1. cubic gallium arsenide, tungsten interstitial, charge +2, spin 1, about C3v symmetry, nucleus: Ga with 4 As at 2.40 to 2.55 Å and 1 W at 2.56 Å, 2.56 Å from the atom with the most spin: PBEsol on HSE06 geometries (remark: the isotropic part lacks core polarization) A$_{iso}$(⁶⁹Ga) -46.5 MHz, anisotropic part (A∥ − a$_{iso}$)/2 of the ⁶⁹Ga hyperfine interaction -0.40 MHz